Calculated properties

r²SCAN run on Ni2AuAgSn4 intermetallic (#12) finished: shortest interatomic distance = 2.610 Å
r²SCAN run on titanium ruthenium oxide (TiRuO4) (#14) finished: shortest interatomic distance = 1.926 Å
GGA-PBEsol run on LaZnGa3 intermetallic (#11) finished: shortest interatomic distance = 2.458 Å
HSE06 run on sodium lithium zinc selenide (NaLiZnSe2) (#12) finished: shortest interatomic distance = 2.480 Å
GGA-PBEsol run on Bi3InS6 (P21/m) finished: shortest interatomic distance = 2.495 Å
HSE06 run on cesium lead bromide (Cs2PbBr4) (#12) finished: shortest interatomic distance = 3.020 Å
HSE06 run on CsRbIn2O2 (Cm) finished: shortest interatomic distance = 2.189 Å
HSE06 run on hafnium oxide (HfO2) (#12) finished: shortest interatomic distance = 2.027 Å
HSE06 run on yttrium aluminum oxide (YAl3O6) (#15) finished: shortest interatomic distance = 1.737 Å
GGA-PBEsol run on ordered Sn0.75Ge0.25Se (#13) finished: shortest interatomic distance = 2.834 Å
r²SCAN run on Sn2Si5C (#8) finished: shortest interatomic distance = 1.891 Å
GGA-PBEsol run on calcium iron iridium phosphide (CaFeIrP2) (#119), (1 0 0) surface plane, 7.8 Å film (remark: doubtful: the cells may differ in a second way, such as a distortion that only some of them made, so their differences needn't come from the stated change) finished: shortest interatomic distance = 2.092 Å
HSE06 run on HgAg2SiSe3Te (#8) finished: shortest interatomic distance = 2.288 Å
r²SCAN run on thallium indium fluoride (TlInF3) (#12) finished: shortest interatomic distance = 2.109 Å
r²SCAN run on AuAg3 intermetallic (#12) finished: shortest interatomic distance = 2.886 Å
HSE06 run on SnIn2Br2I2 (#12) finished: shortest interatomic distance = 3.009 Å
r²SCAN run on ordered Ga1.5Al0.5NAs (#8) finished: shortest interatomic distance = 1.958 Å
GGA-PBEsol run on SrAgVTe3 (P21/m) finished: shortest interatomic distance = 2.724 Å
HSE06 run on BaCa4Te5 (C2/m) finished: shortest interatomic distance = 3.164 Å
GGA-PBEsol run on Fe7Ni3 intermetallic (#12) finished: shortest interatomic distance = 2.440 Å
r²SCAN run on SnBiSe3 (P21/m) finished: shortest interatomic distance = 2.777 Å
r²SCAN run on Sc2Pd3Au4 intermetallic (#12) finished: shortest interatomic distance = 2.794 Å
r²SCAN run on FePd2Ni6 intermetallic (#12) finished: shortest interatomic distance = 2.434 Å
r²SCAN run on Ni3AgSn2Sb (Cm) finished: shortest interatomic distance = 2.495 Å